First-principles data

Crystal; System; Method; Remark; Density of states within about 0.4 eV of the Fermi level [states/eV per atom]
eta-Ti3Cu3O; S at the O position, substituted fraction x = 1/4; HSE; doubtful: the average over energy may be far from the value at the Fermi level itself, and can even change the other way; 0.567